With r2SCAN shifted to the HSE06 gap, we obtain for orthorhombic Ra2CmO4 (space group Pbam) a long-wavelength limit of the optical refractive index n∞ of 2.12, a high-frequency relative permittivity of 4.50, a refractive index at 589 nm of 2.00, an optical anisotropy Δn in the long-wavelength limit of 0.143, a birefringence at 589 nm of 0.498 and an E_onset (direct absorption, α = 1/μm) of 1.78 eV.
With r2SCAN, we obtain for orthorhombic Zr5Si2Bi2 (space group Cmce) a ratio of absorption cross-section to particle volume for a small sphere suspended in water at wavelengths of 400 to 700 nm of 14 μm²/μm³ and a ratio of absorption cross-section to particle volume for a small sphere suspended in water at wavelengths of 700 to 1350 nm of 5.8 μm²/μm³.
With r2SCAN, we obtain for monoclinic Al3Zn8Ag2 (space group P2/m) an optical dielectric constant (real part, 633 nm) of -22 and an imaginary part of the relative permittivity at 633 nm of 26.
With r2SCAN, we obtain for trigonal Sn2V4CN (space group P-3m1) an electronic DOS at the Fermi energy of 0.53 per eV per atom.
Calculations on orthorhombic PtRhFe (space group Cmcm) with r2SCAN yield a plasma frequency of 4.63 eV, a Fermi velocity vF (rms) of 4.40 ×10⁵ m/s, a product of resistivity and mean free path of 12.1 ×10⁻¹⁶ Ω m², a minimum plasma energy ħω_p of 3.62 eV, a maximum Drude plasma frequency of 5.14 eV and a resistivity × MFP along the best axis of 9.19 ×10⁻¹⁶ Ω m².
With HSE06, we obtain for AgSb3Te4 (space group I4/mmm) a theoretical electronic band gap of 0.00 eV.
Calculations on orthorhombic Rh3LaSb (space group Cmcm) with r2SCAN yield a formation energy from the elements of -0.64 eV atom⁻¹.
With r2SCAN, we obtain for VFePd6 (space group P4/mmm) an unscreened Drude plasma energy of 3.52 eV, a lowest unscreened intraband plasma energy over electric-field directions of 2.17 eV, a lowest volume plasmon energy Ep of 8.24 eV, a −Re(ε)/Im(ε) at a wavelength of 633 nm of 0.31, an opaque-surface solar absorptance α_sol of 33 % and a visible light transmittance of a 10 nm film of 14 %.
With r2SCAN+rVV10, we obtain for monoclinic SnMg4Se6 (space group Cc) an E_hull of 100 meV atom⁻¹, a cohesive energy of the solid of 3.54 eV atom⁻¹, a crystal density of 3.92 g/cm^3 and a formation energy per atom including spin-orbit coupling of -1.091 eV atom⁻¹.
With r2SCAN, we obtain for rhombohedral GaInPdBa (space group R3m) a (ρλ)_max (worst transport axis) of 20.3 ×10⁻¹⁶ Ω m².
With r2SCAN, we obtain for BaFe2Al9 (space group P6/mmm) a formation energy from the elements of -0.27 eV atom⁻¹.
Calculations on tetragonal AuPd3La2Si4 (space group P-4m2) with r2SCAN yield a mean atoms-in-molecules (AIM) charge on La of 1.59 e, a mean atoms-in-molecules (AIM) charge on Pd of -1.01 e, a mean atoms-in-molecules (AIM) charge on Au of -1.01 e and a mean atoms-in-molecules (AIM) charge on Si of 0.22 e.
With r2SCAN, we obtain for orthorhombic Ca3Si4 (space group Immm) an elastic stiffness constant C44 of 34.2 GPa, an elastic stiffness constant C55 of 36.6 GPa and an elastic stiffness constant C66 of 50.0 GPa.
Calculations on tetragonal PdIr2Sc3 (space group P4/mmm) with r2SCAN yield a number of 3d electrons per scandium atom in filled states of 1.8, a Sc 3d-band center vs. EF (occupied states) of -2.95 eV, a number of 5d electrons per iridium atom in filled states of 8.1, an Ir 5d-band center vs. EF (occupied states) of -3.19 eV, a number of 4d electrons per palladium atom in filled states of 9.3 and a Pd 4d-band center vs. EF (occupied states) of -3.70 eV.
Calculations on tetragonal GaTa5Ge2 (space group I4/mcm) with r2SCAN yield a bulk modulus K of 211 GPa.
Calculations on monoclinic C10H4Cl4N2O2 (space group C2/c) with HSE06 yield a theoretical min. direct gap of 3.70 eV and a theoretical SOC-corrected band gap of 3.60 eV.
Calculations on tetragonal Ag4MgY3 (space group P4/mmm) with r2SCAN yield a mean Bader atomic volume of yttrium of 16.8 Å3, a mean Bader atomic volume of magnesium of 7.8 Å3 and a mean Bader atomic volume of silver of 30.6 Å3.
Calculations on monoclinic YSeO3F (space group P2_1/c) with r2SCAN yield an elastic stiffness constant C46 of -4.9 GPa.
Calculations on Mg14AlBi (space group Amm2) with r2SCAN yield an average volume per atom of 22.6 Å³ per atom.
With r2SCAN, we obtain for Sr2NiRh3Ga4 (space group P-4m2) a Ni quadrupolar coupling constant CQ (absolute value) of 2.07 MHz and a highest Ni NQR frequency of 1.04 MHz.
With r2SCAN, we obtain for LuOsH5 (space group Cmcm) a splitting of the top two valence bands of 0.06 eV.
With r2SCAN+rVV10, we obtain for monoclinic C7H16ClNO4 (space group P2_1) a splitting of the top two valence bands of 0.00 eV.
Calculations on monoclinic Ce4N2Te2Se (space group C2/m) with r2SCAN+rVV10 yield a local magnetic moment on N of -0.05 μB.
With r2SCAN+rVV10, we obtain for orthorhombic PtBa5As2O (space group Cmc2_1) a main component Vzz of the EFG tensor at O of 1.61 ×10²¹ V/m², a ηQ(O) of 0.83, an O quadrupolar coupling constant CQ (absolute value) of 0.999 MHz and a highest O NQR frequency of 0.272 MHz.